First-principles data

1. amorphous indium zinc oxide with an atomic In:Zn ratio of 5:1, H atom (neighbours In at 1.89 Å (which has 5 O), In at 1.92 Å (5 O); nearest O at 2.37 and 2.51 Å) at an O vacancy with one H 3.6 Å away (charge 0; as H on metal; the missing O was bonded to 4 In; the metals nearest to the vacant site are In at 2.0 Å, In at 2.2 Å, In at 2.4 Å, In at 2.5 Å and In at 3.5 Å): r²SCAN (remark: not checked against measurements; a learned potential made the glass; it may ionize in a larger cell; this form is never the stable one in HSE06) Fermi contact term of the ¹H hyperfine interaction 21 MHz, principal value of A(¹H) with the smallest magnitude 20.3 MHz, second-strongest principal hyperfine coupling to the hydrogen-1 nucleus 20.5 MHz, A_max(¹H) (hyperfine principal value of largest magnitude) 22.2 MHz
2. amorphous gallium zinc oxide with an atomic Ga:Zn ratio of 1:2, H atom (neighbours Ga at 1.62 Å (which has 3 O), Zn at 1.97 Å (3 O); nearest O at 2.76 and 2.85 Å) at an O vacancy holding one H (charge 0; as H on metal; the missing O was bonded to 1 Ga and 3 Zn; nearest metals Ga at 2.0 Å, Zn at 2.0 Å, Zn at 2.3 Å, Zn at 2.4 Å and Ga at 3.6 Å): r²SCAN (remark: not checked against measurements; a learned potential made the glass; this form is never the stable one in HSE06) Fermi contact term of the ¹H hyperfine interaction 39.3 MHz, principal value of A(¹H) with the smallest magnitude 35.9 MHz, second-strongest principal hyperfine coupling to the hydrogen-1 nucleus 37.2 MHz, A_max(¹H) (hyperfine principal value of largest magnitude) 44.6 MHz
3. a-In–Ga–Zn–O with cation ratio In:Ga:Zn = 1:3:6, H atom (neighbours Ga at 1.55 Å (which has 3 O); nearest O at 2.40 and 2.58 Å) at an O vacancy holding one H (charge 0; as H on metal; the missing O was bonded to 2 Ga and 1 Zn; nearest metals Ga at 1.7 Å, Zn at 2.0 Å, Ga at 2.3 Å, Zn at 3.2 Å and Ga at 3.3 Å): HSE06 on r²SCAN geometries (remark: not checked against measurements; a learned potential made the glass; this form is never the stable one in HSE06) Fermi contact term of the ¹H hyperfine interaction 2.7 MHz, principal value of A(¹H) with the smallest magnitude 1.5 MHz, second-strongest principal hyperfine coupling to the hydrogen-1 nucleus 1.8 MHz, A_max(¹H) (hyperfine principal value of largest magnitude) 4.7 MHz
4. a-In–Ga–Zn–O with cation ratio In:Ga:Zn = 2:3:1, H atom (neighbours Ga at 1.53 Å (which has 3 O); nearest O at 2.33 and 2.36 Å) at an O vacancy holding one H (charge 0; as H on metal; the missing O was bonded to 2 In and 2 Ga; nearest metals Ga at 2.0 Å, In at 2.1 Å, Ga at 2.2 Å, In at 2.2 Å and Zn at 3.4 Å): r²SCAN (remark: not checked against measurements; a learned potential made the glass; it may ionize in a larger cell; this form is never the stable one in HSE06) Fermi contact term of the ¹H hyperfine interaction 65.6 MHz, principal value of A(¹H) with the smallest magnitude 62.8 MHz, second-strongest principal hyperfine coupling to the hydrogen-1 nucleus 64.7 MHz, A_max(¹H) (hyperfine principal value of largest magnitude) 69.4 MHz
5. amorphous gallium zinc oxide with an atomic Ga:Zn ratio of 1:1, H atom (neighbours Ga at 1.56 Å (which has 3 O); nearest O at 2.40 and 2.72 Å) at an O vacancy with one H 3.2 Å away (charge 0; as H on metal; the missing O was bonded to 2 Ga and 1 Zn; the metals nearest to the vacant site are Ga at 1.6 Å, Zn at 1.7 Å, Zn at 2.6 Å, Ga at 3.1 Å and Ga at 3.2 Å): LAK on r²SCAN geometries (remark: not checked against measurements; a learned potential made the glass; this form is never the stable one in HSE06) Fermi contact term of the ¹H hyperfine interaction 56.6 MHz, principal value of A(¹H) with the smallest magnitude 54.1 MHz, second-strongest principal hyperfine coupling to the hydrogen-1 nucleus 54.7 MHz, A_max(¹H) (hyperfine principal value of largest magnitude) 61.0 MHz